α-beryllium monoxide, complex of a H interstitial defect and a H interstitial defect (Hᵢ–Hᵢ), minimum-energy configuration at every charge state; r²SCAN (remark: the pair may not be bound; not checked against measurements); trace of the relaxation volume tensor for q = -2, EF at the VBM 13.7 Å3; relaxation volume ΔV_rel of the -2 charge state, Fermi energy at the conduction band edge -2.1 Å3; slope of defect formation energy vs. (001) biaxial tensile strain, charge state -2, Fermi level at VBM -396 meV/%; ∂E_form/∂ε for [100] uniaxial loading with free lateral relaxation, tensile strain positive, charge -2, Fermi energy at the VBM -149 meV/%
4H-carborundum, Ta interstitial defect (Taᵢ), lowest-energy state along the hop path; HSE06 (remark: a rival form or path lies close; not checked against measurements); relaxation volume in charge state 0 18.7 Å3
HfO₂ (hafnium(IV) oxide) in Pca2₁, complex of a C dopant on an O site and a Si dopant on a Hf site (C_O–Si_Hf), minimum-energy configuration at every charge state; r²SCAN (remark: not checked against measurements); trace of the relaxation volume tensor for q = -2, EF at the VBM 4.6 Å3; relaxation volume ΔV_rel of the -2 charge state, Fermi energy at the conduction band edge 1.1 Å3; slope of defect formation energy vs. (001) biaxial tensile strain, charge state -2, Fermi level at VBM -34 meV/%; ∂E_form/∂ε for [100] uniaxial loading with free lateral relaxation, tensile strain positive, charge -2, Fermi energy at the VBM 55 meV/%
α-aluminum(III) oxide, S interstitial defect (Sᵢ), lowest-energy state along the hop path; HSE06 (remark: a rival form or path lies close; not checked against measurements); trace of the relaxation volume tensor for q = -2, EF at the VBM 25.2 Å3; relaxation volume ΔV_rel of the -2 charge state, Fermi energy at the conduction band edge 8.8 Å3
hexagonal lanthanum sesquioxide in P-3m1, complex of a F dopant on an O site and a Si dopant on a La site (F_O–Si_La), minimum-energy configuration at every charge state; HSE06 (remark: not checked against measurements); trace of the relaxation volume tensor for q = +2, EF at the VBM 0.5 Å3; relaxation volume ΔV_rel of the +2 charge state, Fermi energy at the conduction band edge 2.2 Å3; slope of defect formation energy vs. (001) biaxial tensile strain, charge state +2, Fermi level at VBM 242 meV/%; minimum ∂E_form/∂ε over orientations, uniaxial tension along [100] with lateral relaxation, charge state +2, Fermi level at Ev 2 meV/%; max. dE_f/dε over orientations (uniaxial stress ∥ [100], tensile ε > 0, q = +2, EF = E_VBM) 62 meV/%
MgO (magnesium monoxide), Cl dopant on an O site (Cl_O), minimum-energy configuration at every charge state; HSE06 (remark: not checked against measurements); trace of the relaxation volume tensor for q = +1, EF at the VBM 13.9 Å3; relaxation volume ΔV_rel of the +1 charge state, Fermi energy at the conduction band edge 24.2 Å3; slope of defect formation energy vs. (001) biaxial tensile strain, charge state +1, Fermi level at VBM -197 meV/%; ∂E_form/∂ε for [110] uniaxial loading with free lateral relaxation, tensile strain positive, charge +1, Fermi energy at the VBM -94 meV/%
Si (elemental silicon), complex of a substitutional As atom and a substitutional Ga atom (As_Si–Ga_Si), minimum-energy configuration at every charge state; DD-r²SCAN; relaxation volume in charge state 0 4.8 Å3; rate of change of formation energy with (001) in-plane biaxial tensile strain at charge 0 -38 meV/%; strain coefficient of the formation energy for uniaxial stress along [110], tension positive, charge state q = 0 -18 meV/%
TiSi₂ (titanium disilicide) in Fddd, off-center H on Si's site, a < b < c; r²SCAN; relaxation volume V_rel calculated with a supercell of 192 lattice sites 0.4 Å3; minimum interatomic distance between the defect atom and Si 1.87 Å; off-centre displacement of the H defect atom from its site 1.22 Å; net atomic charge of the H defect atom from Bader analysis -0.55 e
theta-tantalum(III) nitride in P-6m2, Y dopant on a Ta site (Y_Ta); PBEsol (remark: not checked against measurements); relaxation volume 5.5 Å3; local moment of the impurity atom 0.0 Bohr magnetons; defect-induced change in total magnetic moment 0.0 Bohr magnetons; strain derivative of the formation energy under tensile biaxial strain in the (001) plane -238 meV/%; ∂E_form/∂ε for [100] uniaxial loading with free lateral relaxation, tensile strain positive -84 meV/%
Nb (columbium), complex of a substitutional Cu atom and a single vacancy (Cu_Nb–Vac_Nb), lowest-energy state along the hop path; r²SCAN (remark: the same calculation in PBEsol missed its lab check); relaxation volume -14.0 Å3
AlN (aluminium nitride), Os dopant on an Al site (Os_Al), minimum-energy configuration at every charge state; r²SCAN (remark: not checked against measurements); relaxation volume in charge state 0 4.7 Å3; rate of change of formation energy with (001) in-plane biaxial tensile strain at charge 0 -196 meV/%; dE_f/dε for uniaxial stress ∥ [100] (ε > 0 in tension, q = 0, min. over orientations) -88 meV/%; highest slope of formation energy vs. tensile strain among defect orientations, uniaxial stress along [100], charge 0 -33 meV/%
GaP (gallium monophosphide), complex of a Si dopant on a Ga site and a vacant P site (Si_Ga–Vac_P), minimum-energy configuration at every charge state; DD-r²SCAN (remark: the pair may not be bound; not checked against measurements); trace of the relaxation volume tensor for q = +2, EF at the VBM 1.7 Å3; relaxation volume ΔV_rel of the +2 charge state, Fermi energy at the conduction band edge -4.0 Å3; slope of defect formation energy vs. (001) biaxial tensile strain, charge state +2, Fermi level at VBM -11 meV/%; minimum ∂E_form/∂ε over orientations, uniaxial tension along [110] with lateral relaxation, charge state +2, Fermi level at Ev -8 meV/%; max. dE_f/dε over orientations (uniaxial stress ∥ [110], tensile ε > 0, q = +2, EF = E_VBM) -2 meV/%
InGaZnO₄ (indium gallium zinc oxide) in P2/m, complex of a Hf dopant on an In site and interstitial O (Hf_In–Oᵢ), cation-ordered supercell, global-minimum configuration found per charge state; DD-r²SCAN (remark: not checked against measurements); trace of the relaxation volume tensor for q = +1, EF at the VBM 10.1 Å3; relaxation volume ΔV_rel of the +1 charge state, Fermi energy at the conduction band edge 13.8 Å3; slope of defect formation energy vs. (001) biaxial tensile strain, charge state +1, Fermi level at VBM -12 meV/%; ∂E_form/∂ε for [100] uniaxial loading with free lateral relaxation, tensile strain positive, charge +1, Fermi energy at the VBM -51 meV/%
ZrSiO₄ (zirconium(IV) silicate) in I4₁/amd, vacant Si site (Vac_Si), minimum-energy configuration at every charge state; HSE06 (remark: the same atoms are lower as another defect; a doubtful state; not checked against measurements); relaxation volume in charge state 0 5.1 Å3
Mo in Im-3m, Mo vacancy at the top of the slip by 1/2[1-11] on (110); r²SCAN; V_rel (far from the fault) -5.8 Å3
Co in Fm-3m, vacancy of Co, in the lowest form on its migration path; RPBE (remark: this method missed its lab check); relaxation volume -3.4 Å3
cubic boron monoarsenide, O interstitial defect (Oᵢ), lowest-energy state along the hop path; HSE06 (remark: not checked against measurements); relaxation volume in charge state 0 12.3 Å3
GaN (gallium mononitride), Au interstitial defect (Auᵢ), minimum-energy configuration at every charge state; DD-r²SCAN (remark: not checked against measurements); trace of the relaxation volume tensor for q = +2, EF at the VBM 24.4 Å3; relaxation volume ΔV_rel of the +2 charge state, Fermi energy at the conduction band edge 36.5 Å3; slope of defect formation energy vs. (001) biaxial tensile strain, charge state +2, Fermi level at VBM -530 meV/%; minimum ∂E_form/∂ε over orientations, uniaxial tension along [100] with lateral relaxation, charge state +2, Fermi level at Ev -204 meV/%; max. dE_f/dε over orientations (uniaxial stress ∥ [100], tensile ε > 0, q = +2, EF = E_VBM) -127 meV/%
zinc-blende InP in F-43m, Si on In's site, in its lowest form at each charge; DD-r²SCAN; trace of the relaxation volume tensor for q = +1, EF at the VBM -15.5 Å3; relaxation volume ΔV_rel of the +1 charge state, Fermi energy at the conduction band edge -1.4 Å3; slope of defect formation energy vs. (001) biaxial tensile strain, charge state +1, Fermi level at VBM 62 meV/%; ∂E_form/∂ε for [110] uniaxial loading with free lateral relaxation, tensile strain positive, charge +1, Fermi energy at the VBM 31 meV/%
zinc-blende SiGe, Mn dopant on a Si site (Mn_Si), ordered phase of the alloy, minimum-energy defect configuration at each q; HSE06 (remark: not checked against measurements); relaxation volume in charge state 0 6.9 Å3; minimum dE_f/dε over defect orientations for biaxial tensile strain in the (001) plane, charge state 0 -85 meV/%; biaxial strain coefficient of the defect formation energy ((001) plane, tensile positive), highest value over all orientations, charge state 0 -29 meV/%; dE_f/dε for uniaxial stress ∥ [110] (ε > 0 in tension, q = 0, min. over orientations) -83 meV/%; highest slope of formation energy vs. tensile strain among defect orientations, uniaxial stress along [110], charge 0 1 meV/%
Al3Zr in I4/mmm, W on Al's site, the 4e Al site, D023 structure; r²SCAN; relaxation volume V_rel calculated with a supercell of 200 lattice sites 0.6 Å3; minimum interatomic distance between the defect atom and Al 2.86 Å; off-centre displacement of the W defect atom from its site 0.09 Å; net atomic charge of the W defect atom from Bader analysis -1.53 e
GaAs (gallium monoarsenide), Cu dopant on a Ga site (Cu_Ga), minimum-energy configuration at every charge state; HSE06; relaxation volume in charge state 0 -4.5 Å3; rate of change of formation energy with (001) in-plane biaxial tensile strain at charge 0 23 meV/%; dE_f/dε for uniaxial stress ∥ [110] (ε > 0 in tension, q = 0, min. over orientations) -11 meV/%; highest slope of formation energy vs. tensile strain among defect orientations, uniaxial stress along [110], charge 0 34 meV/%
CsCl-type nickel monoaluminide, Cr dopant on an Al site (Cr_Al); PBEsol (remark: not checked against measurements); relaxation volume 0.1 Å3; local moment of the impurity atom 2.4 Bohr magnetons; defect-induced change in total magnetic moment 3.0 Bohr magnetons; strain derivative of the formation energy under tensile biaxial strain in the (001) plane -1 meV/%; ∂E_form/∂ε for [100] uniaxial loading with free lateral relaxation, tensile strain positive 0 meV/%
HfZrO₄ (hafnium zirconate) in Pc, Zn dopant on a Hf site (Zn_Hf), ordered phase of the alloy, minimum-energy defect configuration at each q; HSE06 (remark: not checked against measurements); trace of the relaxation volume tensor for q = -2, EF at the VBM 3.2 Å3; relaxation volume ΔV_rel of the -2 charge state, Fermi energy at the conduction band edge -0.3 Å3; slope of defect formation energy vs. (001) biaxial tensile strain, charge state -2, Fermi level at VBM -32 meV/%; ∂E_form/∂ε for [100] uniaxial loading with free lateral relaxation, tensile strain positive, charge -2, Fermi energy at the VBM 26 meV/%
fluorite-type nickel disilicide, S dopant on a Ni site (S_Ni); PBEsol (remark: not checked against measurements); relaxation volume 11.2 Å3; strain derivative of the formation energy under tensile biaxial strain in the (001) plane -64 meV/%; ∂E_form/∂ε for [100] uniaxial loading with free lateral relaxation, tensile strain positive -19 meV/%
zircon-type hafnium(IV) silicate, complex of a vacant Hf site and a vacant O site (Vac_Hf–Vac_O), minimum-energy configuration at every charge state; HSE06 (remark: not checked against measurements); relaxation volume in charge state 0 6.2 Å3; rate of change of formation energy with (001) in-plane biaxial tensile strain at charge 0 -50 meV/%; dE_f/dε for uniaxial stress ∥ [100] (ε > 0 in tension, q = 0, min. over orientations) -134 meV/%; highest slope of formation energy vs. tensile strain among defect orientations, uniaxial stress along [100], charge 0 86 meV/%
Rh in Fm-3m, Ti on Rh's site; RPBE (remark: the same calculation in PBEsol missed its lab check); relaxation volume 1.2 Å3; strain derivative of the formation energy under tensile biaxial strain in the (111) plane -26 meV/%; ∂E_form/∂ε for [100] uniaxial loading with free lateral relaxation, tensile strain positive -7 meV/%
Zr₂Si (dizirconium silicide) in I4/mcm, Cl interstitial defect (Clᵢ); r²SCAN; relaxation volume V_rel calculated with a supercell of 192 lattice sites 20.4 Å3; minimum interatomic distance between the defect atom and Zr 2.32 Å
low quartz (silicon(IV) oxide), Y dopant on a Si site (Y_Si), minimum-energy configuration at every charge state; DD-r²SCAN (remark: not checked against measurements); trace of the relaxation volume tensor for q = -1, EF at the VBM 32.0 Å3; relaxation volume ΔV_rel of the -1 charge state, Fermi energy at the conduction band edge 11.3 Å3; slope of defect formation energy vs. (001) biaxial tensile strain, charge state -1, Fermi level at VBM -141 meV/%; minimum ∂E_form/∂ε over orientations, uniaxial tension along [100] with lateral relaxation, charge state -1, Fermi level at Ev -104 meV/%; max. dE_f/dε over orientations (uniaxial stress ∥ [100], tensile ε > 0, q = -1, EF = E_VBM) 27 meV/%
RhSi (rhodium monosilicide) in Pnma, Pt dopant on a Rh site (Pt_Rh); r²SCAN; relaxation volume V_rel calculated with a supercell of 192 lattice sites 2.1 Å3; minimum interatomic distance between the defect atom and Si 2.44 Å; net atomic charge of the Pt defect atom from Bader analysis -1.26 e
Ir (iridium), complex of a substitutional Nb atom and a single vacancy (Nb_Ir–Vac_Ir), lowest-energy state along the hop path; RPBE (remark: a rival form or path lies close; the same calculation in PBEsol missed its lab check); relaxation volume -2.7 Å3
Cu (copper) in Fm-3m, substitutional Ge atom (Ge_Cu); r²SCAN; relaxation volume V_rel calculated with a supercell of 216 lattice sites 3.6 Å3; minimum interatomic distance between the defect atom and Cu 2.55 Å; net atomic charge of the Ge defect atom from Bader analysis -0.04 e